Task: estimate the LAK on r2SCAN geometries result for an O atom (bonded to 1 In, 1 Ga and 1 Zn; 3.39 Å from the defect) at an O vacancy holding one H (charge +1; as H on metal; the missing O was bonded to 2 Ga and 1 Zn; nearest metals Zn at 2.0 Å, Ga at 2.5 Å, Ga at 3.3 Å, In at 3.6 Å and In at 3.7 Å) in amorphous InGaZnO4 with a low mass density of 4.75 g cm⁻³ (remark: such values missed their lab check; a learned potential made the glass; includes a lasting rearrangement of the glass).
Answer: C_Q(¹⁷O) 5.21 MHz

Task: estimate the LAK on r2SCAN geometries result for an O atom (bonded to 2 In and 1 Ga; to 3 In and 1 Ga without the defect; 3.08 Å from the defect) at an O vacancy holding one H (charge -1; as H on metal; the missing O was bonded to 4 In; nearest metals Ga at 1.6 Å, In at 2.2 Å, In at 2.3 Å, In at 2.6 Å and In at 3.7 Å) in amorphous indium-gallium oxide (3:1 In:Ga) (remark: such values missed their lab check; a learned potential made the glass; it may ionize in a larger cell; metals trap two of the electrons, and in HSE06 such forms are almost never as stable as charge +1).
Answer: C_Q(¹⁷O) 3.25 MHz

Q: What does r²SCAN give for an O atom (bonded to 1 In, 1 Ga and 1 Zn; 3.67 Å from the defect) at interstitial H (charge -1; as H on metal; nearest metals In at 1.8 Å, Zn at 1.8 Å, Ga at 2.8 Å, In at 2.9 Å and Zn at 3.0 Å) in amorphous phase of In-Ga-Zn-O with 4:2:3 cation stoichiometry (remark: such values missed their lab check; a learned potential made the glass; usually not the lowest form at this charge)?
A: The C_Q(¹⁷O) is 4.26 MHz and the quadrupolar asymmetry parameter ηQ is 0.27.

Task: estimate the LAK on r2SCAN geometries result for an O atom (of a hydroxyl; neighbours In at 2.21 Å (which has 6 O), In at 2.28 Å (6 O); H at 0.967 Å; 0.97 Å from the defect) at an O vacancy holding two H (charge +2; as one H on metal and a hydroxyl; the missing O was bonded to 2 In and 2 Zn; nearest metals In at 2.0 Å, Zn at 2.1 Å, In at 2.7 Å, Zn at 3.3 Å and Zn at 3.4 Å) in amorphous indium-zinc oxide (2:1 In:Zn) (remark: such values missed their lab check; a learned potential made the glass).
Answer: C_Q(¹⁷O) -6.61 MHz and quadrupolar asymmetry parameter ηQ 0.34

Q: What does LAK on r2SCAN geometries give for an O atom (bonded to 2 In and 1 Zn; to 2 In and 2 Zn without the defect; 1.64 Å from the defect) at interstitial H (charge +1; as a hydroxyl; nearest metals Zn at 2.4 Å, In at 2.7 Å, In at 2.9 Å, In at 2.9 Å and In at 2.9 Å) in amorphous In-Ga-Zn oxide (In:Ga:Zn = 5:1:3) (remark: such values missed their lab check; a learned potential made the glass; includes a lasting rearrangement of the glass)?
A: The C_Q(¹⁷O) is 3.08 MHz.

Q: What does LAK on r2SCAN geometries give for an O atom (bonded to 3 In and 1 Ga; 2.87 Å from the defect) at an O vacancy holding two H (charge +2; as one H on metal and a hydroxyl; the missing O was bonded to 2 In, 1 Ga and 1 Zn; nearest metals Zn at 1.9 Å, In at 2.2 Å, Ga at 2.4 Å, In at 2.6 Å and Zn at 3.2 Å) in amorphous phase of In-Ga-Zn-O with 2:1:2 cation stoichiometry (remark: such values missed their lab check; a learned potential made the glass)?
A: The C_Q(¹⁷O) is -1.34 MHz.

Q: What does LAK on r2SCAN geometries give for an O atom (bonded to 3 Ga; 3.97 Å from the defect) at an O vacancy holding one H (charge +1; as H on metal; the missing O was bonded to 4 Ga; nearest metals Ga at 1.8 Å, Ga at 2.1 Å, Ga at 2.2 Å, Ga at 2.3 Å and Ga at 3.4 Å) in Ga2O3 in the amorphous state (remark: such values missed their lab check; a learned potential made the glass)?
A: The C_Q(¹⁷O) is 5.04 MHz.